First-principles data

1. SrLaTeSe (space group R3m): PBEsol near-Fermi-level density of states (DOS, window half-width ≈ 0.4 eV) 0.470 states/eV per atom
2. TiAuZnGa (space group Pmmm): PBEsol near-Fermi-level density of states (DOS, window half-width ≈ 0.4 eV) 0.585 states/eV per atom
3. Sc₂ZrAl₆ (space group P6/mmm): r2SCAN+D3(BJ) near-Fermi-level density of states (DOS, window half-width ≈ 0.4 eV) 0.339 states/eV per atom
4. YbNi₂Si₂ (space group I4/mmm): HSE12 near-Fermi-level density of states (DOS, window half-width ≈ 0.4 eV) 0.450 states/eV per atom